Calculated properties

Within DFT-PBEsol, GaIn₂N₃ in #164 (uniaxial strain ∥ [0001]: -0.75%) is found to have an energy relative to the unstrained structure of 0.755 meV/atom and a tension-positive uniaxial stress of -2.617 GPa.
Within Stillinger-Weber (force field), CdHg3Te4 in I-42m (+2.25% shear strain between [001] and [110]) is found to have an energy relative to the unstrained structure of 1.013 meV/atom and a tangential stress of 0.427 GPa.